Simulation summary

lithium uranium chloride Li2UCl6 (space group P-31c) by r2SCAN+rVV10 shifted to the HSE06 gap → lowest photon energy with direct absorption coefficient α_dir ≥ 1 μm⁻¹ 3.78 eV, calculated absorption onset relative to the band gap 0.58 eV, lowest photon energy with direct absorption coefficient α_dir ≥ 10 μm⁻¹ 5.56 eV, linear absorption coefficient (direct transitions, 589 nm) 0.00 per μm, ideal PCE at 0.5 μm absorber thickness (direct transitions only) 0.6 %
Y2S6O21 (space group P-1) by r2SCAN shifted to the HSE06 gap → lowest photon energy with direct absorption coefficient α_dir ≥ 1 μm⁻¹ 7.59 eV, calculated absorption onset relative to the band gap 0.20 eV, lowest photon energy with direct absorption coefficient α_dir ≥ 10 μm⁻¹ 8.14 eV, linear absorption coefficient (direct transitions, 589 nm) 0.00 per μm, ideal PCE at 0.5 μm absorber thickness (direct transitions only) 0.0 %
potassium lithium iron hydride K2LiFeH6 (space group P-3m1) by r2SCAN shifted to the HSE06 gap → lowest photon energy with direct absorption coefficient α_dir ≥ 1 μm⁻¹ 4.31 eV, calculated absorption onset relative to the band gap 0.81 eV, lowest photon energy with direct absorption coefficient α_dir ≥ 10 μm⁻¹ 6.73 eV, linear absorption coefficient (direct transitions, 589 nm) 0.00 per μm, ideal PCE at 0.5 μm absorber thickness (direct transitions only) 0.1 %
FrKI2 (space group R-3m) by r2SCAN shifted to the HSE06 gap + spin-orbit coupling → lowest photon energy with direct absorption coefficient α_dir ≥ 1 μm⁻¹ 4.36 eV, calculated absorption onset relative to the band gap 0.04 eV, lowest photon energy with direct absorption coefficient α_dir ≥ 10 μm⁻¹ 5.22 eV, linear absorption coefficient (direct transitions, 589 nm) 0.00 per μm, ideal PCE at 0.5 μm absorber thickness (direct transitions only) 0.0 %
rubidium sodium vanadium chloride RbNa2VCl6 (space group R3) by r2SCAN+U+rVV10 shifted to the HSE06 gap → lowest photon energy with direct absorption coefficient α_dir ≥ 1 μm⁻¹ 3.14 eV, calculated absorption onset relative to the band gap 0.12 eV, lowest photon energy with direct absorption coefficient α_dir ≥ 10 μm⁻¹ 5.62 eV, linear absorption coefficient (direct transitions, 589 nm) 0.00 per μm, ideal PCE at 0.5 μm absorber thickness (direct transitions only) 0.9 %
francium rubidium iodide FrRb4I5 (space group R-3m) by r2SCAN shifted to the HSE06 gap + spin-orbit coupling → lowest photon energy with direct absorption coefficient α_dir ≥ 1 μm⁻¹ 4.50 eV, calculated absorption onset relative to the band gap 0.03 eV, lowest photon energy with direct absorption coefficient α_dir ≥ 10 μm⁻¹ 5.31 eV, linear absorption coefficient (direct transitions, 589 nm) 0.00 per μm, ideal PCE at 0.5 μm absorber thickness (direct transitions only) 0.0 %
lithium gold selenide Li3AuSe2 (space group Ibam) by r2SCAN shifted to the HSE06 gap → lowest photon energy with direct absorption coefficient α_dir ≥ 1 μm⁻¹ 3.49 eV, calculated absorption onset relative to the band gap 0.63 eV, lowest photon energy with direct absorption coefficient α_dir ≥ 10 μm⁻¹ 3.80 eV, linear absorption coefficient (direct transitions, 589 nm) 0.00 per μm, ideal PCE at 0.5 μm absorber thickness (direct transitions only) 1.4 %
SrSb2F10 (space group Cc) by r2SCAN+rVV10 shifted to the HSE06 gap → lowest photon energy with direct absorption coefficient α_dir ≥ 1 μm⁻¹ 5.26 eV, calculated absorption onset relative to the band gap 0.38 eV, lowest photon energy with direct absorption coefficient α_dir ≥ 10 μm⁻¹ 5.30 eV, linear absorption coefficient (direct transitions, 589 nm) 0.00 per μm, ideal PCE at 0.5 μm absorber thickness (direct transitions only) 0.0 %
sodium silver tin chloride NaAgSnCl4 (space group Imma) by r2SCAN+rVV10 shifted to the HSE06 gap → lowest photon energy with direct absorption coefficient α_dir ≥ 1 μm⁻¹ 3.74 eV, calculated absorption onset relative to the band gap 0.17 eV, lowest photon energy with direct absorption coefficient α_dir ≥ 10 μm⁻¹ 4.23 eV, linear absorption coefficient (direct transitions, 589 nm) 0.00 per μm, ideal PCE at 0.5 μm absorber thickness (direct transitions only) 0.4 %
Yb(CH3ON)2(HCO2)3 (space group C2) by r2SCAN shifted to the HSE06 gap → lowest photon energy with direct absorption coefficient α_dir ≥ 1 μm⁻¹ 4.48 eV, calculated absorption onset relative to the band gap 0.03 eV, lowest photon energy with direct absorption coefficient α_dir ≥ 10 μm⁻¹ 8.91 eV, linear absorption coefficient (direct transitions, 589 nm) 0.00 per μm, ideal PCE at 0.5 μm absorber thickness (direct transitions only) 0.0 %
Cs2NaTi3F12 (space group R-3m) by r2SCAN+U shifted to the HSE06 gap → lowest photon energy with direct absorption coefficient α_dir ≥ 1 μm⁻¹ 3.69 eV, calculated absorption onset relative to the band gap 0.50 eV, lowest photon energy with direct absorption coefficient α_dir ≥ 10 μm⁻¹ 8.06 eV, linear absorption coefficient (direct transitions, 589 nm) 0.00 per μm, ideal PCE at 0.5 μm absorber thickness (direct transitions only) 0.4 %
C8H12Cl2N2O2 (space group P-1) by r2SCAN+rVV10 shifted to the HSE06 gap → lowest photon energy with direct absorption coefficient α_dir ≥ 1 μm⁻¹ 5.12 eV, calculated absorption onset relative to the band gap 0.01 eV, lowest photon energy with direct absorption coefficient α_dir ≥ 10 μm⁻¹ 5.13 eV, linear absorption coefficient (direct transitions, 589 nm) 0.00 per μm, ideal PCE at 0.5 μm absorber thickness (direct transitions only) 0.0 %
Na2TlYCl6 (space group R-3) by r2SCAN+rVV10 shifted to the HSE06 gap → lowest photon energy with direct absorption coefficient α_dir ≥ 1 μm⁻¹ 5.54 eV, calculated absorption onset relative to the band gap 0.10 eV, lowest photon energy with direct absorption coefficient α_dir ≥ 10 μm⁻¹ 5.61 eV, linear absorption coefficient (direct transitions, 589 nm) 0.00 per μm, ideal PCE at 0.5 μm absorber thickness (direct transitions only) 0.0 %
Ba(NH3)2S2 (space group P-1) by r2SCAN+rVV10 shifted to the HSE06 gap → lowest photon energy with direct absorption coefficient α_dir ≥ 1 μm⁻¹ 3.38 eV, calculated absorption onset relative to the band gap 0.52 eV, lowest photon energy with direct absorption coefficient α_dir ≥ 10 μm⁻¹ 5.39 eV, linear absorption coefficient (direct transitions, 589 nm) 0.00 per μm, ideal PCE at 0.5 μm absorber thickness (direct transitions only) 1.4 %
C7H19CoN12 (space group P-1) by r2SCAN+rVV10 shifted to the HSE06 gap → lowest photon energy with direct absorption coefficient α_dir ≥ 1 μm⁻¹ 3.62 eV, calculated absorption onset relative to the band gap 0.04 eV, lowest photon energy with direct absorption coefficient α_dir ≥ 10 μm⁻¹ 4.44 eV, linear absorption coefficient (direct transitions, 589 nm) 0.00 per μm, ideal PCE at 0.5 μm absorber thickness (direct transitions only) 0.7 %
RbKGeSeS2 (space group C2/m) by r2SCAN+rVV10 shifted to the HSE06 gap → lowest photon energy with direct absorption coefficient α_dir ≥ 1 μm⁻¹ 3.39 eV, calculated absorption onset relative to the band gap 0.41 eV, lowest photon energy with direct absorption coefficient α_dir ≥ 10 μm⁻¹ 4.09 eV, linear absorption coefficient (direct transitions, 589 nm) 0.00 per μm, ideal PCE at 0.5 μm absorber thickness (direct transitions only) 1.5 %